DFT results

With LAK, we obtain for ordered Cs0.5K0.5 (space group Pm-3m) (-3% biaxial strain in the (001) plane, other dimensions held) an average DOS within approximately ±0.2 eV of the Fermi level of 0.876 states/eV per atom, an avg. Fermi velocity vF of 4.604 10⁵ m/s, an E_strain of 3.844 meV atom⁻¹ and a direction-averaged in-plane stress σip (positive for tension) of -0.178 GPa.
Calculations on InPdAg2Au (space group R3m) (-3.6% biaxial strain in the (0001) plane, other dimensions held) with r2SCAN yield an average DOS within approximately ±0.2 eV of the Fermi level of 0.273 states/eV per atom, an E_strain of 34.98 meV atom⁻¹ and a direction-averaged in-plane stress σip (positive for tension) of -9.853 GPa.